With r2SCAN meta-GGA, we obtain for L12 LuPt3 [Pm-3m] a real relative permittivity (n² − k²) at 633 nm of 17 and an Im(ε) at 633 nm of 17.
Calculations on tetragonal Al₄Au₂GeLa [P4/nmm] with r2SCAN meta-GGA yield a real relative permittivity (n² − k²) at 633 nm of 5.9 and an Im(ε) at 633 nm of 17.
With r2SCAN meta-GGA, we obtain for orthorhombic PdPt₂Sr₂ [Immm] a real relative permittivity (n² − k²) at 633 nm of 1.3 and an Im(ε) at 633 nm of 9.2.
With r2SCAN meta-GGA, we obtain for orthorhombic Au₂BaIn [Pnma] a real relative permittivity (n² − k²) at 633 nm of -4.5 and an Im(ε) at 633 nm of 14.